| compound | space group | case | functional | remark | result |
|---|---|---|---|---|---|
| CsK2HSe2O8 | Cm | - | DFT (PBEsol) | doubtful | hole effective mass (harmonic mean over directions) 4.074 m_e |
| TaNbMo2C2 | P3m1 | W dopant on a Ta site, 1-in-4 replacement | r2SCAN meta-GGA | - | density of states within about 0.4 eV of the Fermi energy 0.381 states/eV per atom |
| RhAg2Zn5 | I4/mmm | (100) surface, 7.8 Å film | DFT-LDA | - | calculated energy band gap 0.00 eV |
| Cu2GaAlTe4 | I-42m | Zn dopant on a Cu site, 1-in-8 replacement | r2SCAN meta-GGA | - | lattice constant a 6.110 Å; unit-cell parameter c 11.96 Å; average nearest-neighbor distance at the 4-coordinate dopant site 2.651 Å; ΔV_atom/V_atom 1.847 % |
| ZrTi3N4H4 | I4mm | - | r2SCAN meta-GGA | doubtful: the cell and its end members may not have kept one structure | E_mix (ref. ZrNH and TiNH, both P4/nmm) 15.44 meV per atom |
| MgVI4 | - | neutral antisite I on the vanadium sublattice in a sheet, 36-atom supercell | HSE06 hybrid DFT | - | calculated widest DOS gap near the Fermi level E_F 2.014 eV; calculated HOMO-LUMO gap 0.807 eV; total spin moment per cell 16 μB; largest single-site spin moment (m_max) 2.820 μB |
| KHgTlTe | F-43m | (110) slab, slab thickness = 11.3 Å | r2SCAN meta-GGA | doubtful: the cells may differ in a second way, such as a distortion that only some of them made, so their differences needn't come from the stated change | surface energy 0.17 J m-2 |
| TaCo4Ga3 | I4/mmm | (100) slab, slab thickness = 8.2 Å | DFT (PBEsol) | - | net magnetic moment μ 0.00 Bohr magnetons per atom |